Cu4Dy3Ge4 (Immm) | r²SCAN | unscreened plasma energy ħω_pl 3.2 eV | ⟨v_F²⟩^(1/2) 0.63 ×10⁶ m/s | logarithmic moment ω_ln of the Eliashberg function 14 meV | Allen–Dynes root-mean-square phonon frequency ω_2 16 meV | λ⟨(ħω)²⟩ 48 meV² | median phonon energy weighted by α²F(ω)/ω 14 meV